{"formula": "perovskite cell of 8 CaTiO3 units with 1 of its titanium atoms replaced by zirconium", "case": "stress-free, space group P1, pseudocubic axes a ≤ b ≤ c", "xc": "DFT (LDA)", "remark": "the same calculation in PBEsol on the r2SCAN+rVV10 structure missed its lab check", "high-frequency dielectric constant along a": 6.00, "relative permittivity at optical frequencies for E ∥ b": 6.04, "clamped-ion dielectric constant in the c direction": 6.00}
{"formula": "vacant O site near the boundary between non-crystalline Al2O3 and non-crystalline InGa3Zn2O8", "case": "z = 1.2 Å into a-Al2O3 (z = 0 at interface 1), bonding neighbors: 2 Al, 1 Ga", "xc": "HISS", "remark": "one site in one model; one charge is only metastable; a nearby site is lower; a lower state of another sort isn't counted; includes a wider rearrangement of the stack; not converged with the cell's size; a lower structure may be missing; the same calculation in HSE06 missed its lab check", "defect level (+2/+1) above EV of a-InGa3Zn2O8 [eV]": 4.20}
{"formula": "gas-phase ion-pair formation e⁻ + MoMeCl → MoCl⁺ + CH3⁻ + e⁻", "xc": "r²SCAN-D4//ωB97X-D3(BJ)", "remark": "not checked against measurements", "thermodynamic energy threshold E_thr at 0 K [eV]": 10.66}
{"formula": "Si-Ge oxidation reaction of SiH(GeH3)2-GeH3 (a molecular model of SiGe) with aqueous peroxyacetic acid", "case": "3 additional explicit water molecules, 1 M etchant, single-step oxidation, alternative to the lowest pathway found", "xc": "PBE0-D3(BJ)/SMD//B3LYP-D4", "remark": "this method missed its lab check; ωB97M-V's barriers for Ge and SiGe are far above those from measured etch rates", "Gibbs free energy barrier at 25 °C (largest rise from the reactants or any preceding minimum) [kJ/mol]": 111.3}
{"formula": "single H trapped at an O vacancy in amorphous Ga–Zn–O with an Ga:Zn cation ratio of 1:5", "case": "H bound to Zn/Ga at 1.61/1.84 Å, q = -1, no O closer to H than the one at 2.44 Å", "xc": "DFT (r2SCAN)", "remark": "a learned potential made the glass; this method's wavenumbers just missed their lab check", "ω_max of H (harmonic) [cm-1]": 1655, "QTAIM charge of H [e]": -0.45}
{"formula": "gas-phase dissociative electron attachment e⁻ + AlCl2(NEt2) → AlCl2⁻ + NEt2", "xc": "PBE0-D3(BJ)//ωB97X-D3(BJ)", "remark": "not checked against measurements", "thermodynamic energy threshold E_thr at 0 K [eV]": 1.51}
{"formula": "amorphous InGaZnO4 of low density (5.53 g/cm³)", "case": "In atom (bonded to 5 O; 3.74 Å from the defect) at an O vacancy holding one H (charge +1; as H on metal; the missing O was bonded to 3 Ga and 1 Zn; nearest metals Ga at 2.1 Å, Zn at 2.2 Å, Ga at 2.4 Å, Ga at 2.5 Å and Ga at 3.1 Å)", "xc": "DFT (r2SCAN)", "remark": "not checked against measurements; a learned potential made the glass; the structure isn't a minimum in HSE06; without the cell's charged background, about 0.2 eV higher per unit of positive charge; with the core hole its sign may differ", "In 1s BE shift (initial state only) vs. mean In BE of the defect-free film [eV]": 0.20, "initial-state ΔBE(In 1s) vs. the same atom without the defect [eV]": 0.20}
{"formula": "Pb substituting for Cu at the Σ5 (210)[001] symmetric tilt grain boundary in fcc Cu", "case": "one Pb atom per 0.14 nm² of boundary, pulled along its normal at 0 K with the lateral lattice held, 30-site bicrystal 3.6 Å across at its narrowest with boundaries 12 Å apart, strain counted from the clean bicrystal's length", "xc": "DFT (r2SCAN)", "distance between the Cu-Cu neighbours that the load stretches most (at the highest stress) [Å]": 4.04, "radius of the largest void, to the nearest nucleus (at the highest stress) [Å]": 2.4, "largest lateral slip between neighbouring atoms (at the highest stress) [Å]": 0.2}